DFT results

| compound | system | functional | remark | result |
|---|---|---|---|---|
| clean CoSi₂(111) whose top three atomic planes are Si, Co and Si, in that order | reaction HfCl4 → HfCl3* + Cl* at a full inhibitor layer of butanethiol (bound by BuSH → C4H9S* + H*; 3.6 per nm²), less one molecule per cell,, A = 1.10 nm² per cell | r²SCAN+rVV10 | - | qB(reacting Hf, TS) from Bader charge analysis 2.25 e; qB(reacting Cl, TS) from Bader charge analysis -0.77 e |
| amorphous HfO2 with 6.7 OH per nm² | reaction FC6H4NH2* → FC6H4NH2 at a full inhibitor layer of FC6H4NH2 (bound by FC6H4NH2 + OH* → C6H5NF* + H2O; 3.3 per nm²), 1.19 nm² cell | r²SCAN+rVV10 | one patch of a glass that a learned potential made; the saddle may be that of another motion | qB(reacting Hf, TS) from Bader charge analysis 2.67 e; qB(reacting N, TS) from Bader charge analysis -1.15 e |